## ordered Rb0.75K0.25Na0.5Li0.5Te (Fmm2)
HSE06 results
electron effective mass m*: 0.24 m₀

## HfTi$_3$SSe$_7$ (Cm, #8)
r2SCAN+rVV10 results
mean atomic volume: 22.5 A^3/atom

## Co$_7$Mo (P-6m2, #187)
PBEsol results
formation energy per atom: 0.02 eV per atom

## HgCd$_2$Se$_3$ (Imm2, #44)
MACE-MPA-0 (machine-learned potential) results
bulk modulus K: 39 GPa

## NiPt$_2$RuMo$_4$ (Amm2, #38)
MACE-MPA-0 (machine-learned potential) results
shear modulus (VRH average): 84.10 GPa
modulus of elasticity (Hill average): 227.5 GPa
Voigt-Reuss-Hill Poisson ratio ν$_{VRH}$: 0.352
longitudinal wave velocity of the polycrystalline aggregate: 5.281 km/s
transverse wave speed c$_T$ in a polycrystalline solid: 2.521 km/s
Debye temperature from elastic constants: 345.0 K

## silver tricyanomethanide (Ima2, #46), +1.6% biaxial (010) strain at constant perpendicular cell length
r2SCAN+D3(BJ) results
E(ε) − E(0): 2.120 meV/atom
direction-averaged in-plane stress σ$_{ip}$ (positive for tension): 1.789 GPa

## AuCaO$_2$ (Cmmm, #65)
SevenNet-0 (machine-learned potential) results
mean atomic volume: 14.5 A^3/atom

## MnPd2Al4 (R-3m)
HSE06 results
computed band gap E$_g$: 0.00 eV

## ZnY2GeN4 (I-42m)
PET-OMat-S (machine-learned potential) results
elastic stiffness coefficient c$_{44}$: 27.24 GPa
Voigt-Reuss-Hill Poisson ratio ν$_{VRH}$: 0.379
longitudinal wave velocity of the polycrystalline aggregate: 5.440 km/s
transverse wave speed c$_T$ in a polycrystalline solid: 2.400 km/s
Debye temperature from elastic constants: 326.6 K

## YGe$_3$ (Cmcm, #63), +2% biaxial (100) strain at constant perpendicular cell length
r2SCAN results
DOS within ~0.2 eV of E$_F$: 0.300 states/eV per atom
E(ε) − E(0): 9.754 meV/atom
direction-averaged in-plane stress σ$_{ip}$ (positive for tension): 3.622 GPa

## NpBr3 (P63/m), +2.4% biaxial strain in the (0001) plane, other dimensions held
PBEsol+U+SOC results
maximum atom-resolved spin moment: 3.690 μB
maximum on-site orbital magnetic moment (absolute value): 2.717 μB

## simple hexagonal silicon (P6/mmm, #191)
rSCAN results
DOS within ~0.2 eV of E$_F$: 0.346 states/eV per atom
avg. Fermi velocity v$_F$: 15.17 10⁵ m/s

## MnK$_2$S$_2$ (Ibam, #72), ε_[100] = +1.5%, uniaxial
LAK results
net spin moment: 1.00 μB per atom

## LiSeAsO (Cm, #8)
LDA results
electron effective mass m*: 0.16 m₀

## Mg$_4$SSe$_3$ (Pmm2, #25)
HSE06 results
formation energy per atom: -1.45 eV per atom

## Sn$_7$In$_2$ (P-31m, #162), (0001) in-plane biaxial strain of +1%
r2SCAN results
mean atomic volume: 27.6 A^3/atom